Computed values

compound; case; functional; remark; a_iso for ⁶⁹Ga [MHz]; smallest-magnitude ⁶⁹Ga A-tensor principal value [MHz]; intermediate-magnitude principal value of the ⁶⁹Ga hyperfine tensor [MHz]; ⁶⁹Ga HFC tensor principal value of greatest magnitude [MHz]
non-crystalline In–Ga–Zn oxide with [In]:[Ga]:[Zn] = 1:3:6; "Ga atom (neighbours O at 1.84, 1.85 and 1.93 Å; nearest metal Zn at 2.97 Å; 1.85 Å from the defect) with the most spin in its sphere at an O vacancy (charge +1; the missing O was bonded to 2 Ga and 2 Zn; nearest metals Ga at 1.9 Å, Zn at 2.4 Å, Zn at 2.4 Å, Ga at 2.7 Å and Ga at 3.5 Å)"; HSE06 on r2SCAN geometries; "not checked against measurements; a learned potential made the glass; this method's Ga and In couplings were 30 to 70% too small in two measured radicals; the isotropic part lacks core polarization; this form is never the stable one in HSE06"; 2535; 2459; 2460; 2686
amorphous In-Ga-Zn oxide (In:Ga:Zn = 1:2:1); "Ga atom (neighbours O at 1.84, 1.85 and 1.91 Å; nearest metal Zn at 2.71 Å; 1.87 Å from the defect) with the most spin in its sphere at an O vacancy (charge +1; the missing O was bonded to 2 In and 1 Ga; nearest metals Ga at 1.9 Å, In at 2.2 Å, In at 2.3 Å, Zn at 2.9 Å and In at 3.7 Å)"; HSE06 on r2SCAN geometries; "not checked against measurements; a learned potential made the glass; this method's Ga and In couplings were 30 to 70% too small in two measured radicals; the isotropic part lacks core polarization; this form is never the stable one in HSE06"; 1621; 1560; 1563; 1738
underdense amorphous InGaZnO4 of density 5.53 g/cm³; "Ga atom (neighbours O at 1.83, 1.83, 1.84 and 1.85 Å; nearest metal In at 3.04 Å; 4.77 Å from the defect) at an O vacancy (charge +1; the missing O was bonded to 1 Ga and 2 Zn; nearest metals Ga at 1.6 Å, Zn at 1.9 Å, Ga at 3.0 Å, Zn at 3.2 Å and Ga at 3.7 Å)"; r2SCAN meta-GGA; "not checked against measurements; a learned potential made the glass; this method's Ga and In couplings were 30 to 70% too small in two measured radicals; the isotropic part lacks core polarization; this form is never the stable one in HSE06"; 24.3; 22.7; 22.8; 27.5
amorphous Ga-Zn oxide (Ga:Zn = 1:1); "Ga atom (neighbours O at 1.80, 1.82 and 1.84 Å; nearest metal Zn at 2.77 Å; 1.89 Å from the defect) with the most spin in its sphere at an O vacancy (charge +1; the missing O was bonded to 2 Ga and 2 Zn; nearest metals Ga at 1.9 Å, Zn at 1.9 Å, Zn at 2.5 Å, Zn at 3.0 Å and Ga at 3.1 Å)"; HSE06 on r2SCAN geometries; "not checked against measurements; a learned potential made the glass; this method's Ga and In couplings were 30 to 70% too small in two measured radicals; the isotropic part lacks core polarization; this form is never the stable one in HSE06"; 995; 944; 947; 1094